Computed values

Crystal	Space group	Method	Result
FeNiAg2O4	C2/m	r2SCAN+U	density 6.83 g/cm³; energy above competing phases 5 meV/atom; states at Fermi level 0.05 per eV per atom
Li6Sn	R-3m	GGA-PBE	density 2.04 g/cm³; cohesive energy 2.08 eV/atom; states at Fermi level 0.33 per eV per atom
AlTlF6	Imma	r²SCAN	density 3.91 g/cm³; energy above competing phases 50 meV/atom; cohesive energy 4.26 eV/atom
Mo2(NH3)3Cl6	Cm	r2SCAN+rVV10	density 2.68 g/cm³; energy above competing phases 20 meV/atom; cohesive energy 3.59 eV/atom